First-principles data

Q: What does DFT-HSE06 give for a neutral vacancy on the Se sublattice (site 2 of 3) in a sheet of HfSSe₃Sn (simulation box of 24 atoms)?
A: The height between the outermost atoms is 3.653 Å, the mean outward shift of the defect site's first shell of neighbours is 0.195 Å and the largest shift of a host atom is 0.688 Å.

Q: What does DFT (LDA) give for tetragonal Au₄Ba₂Ga₃Sn (P4̄m2, no. 115)?
A: The density of states within about 0.4 eV of the Fermi level is 0.480 states/eV per atom.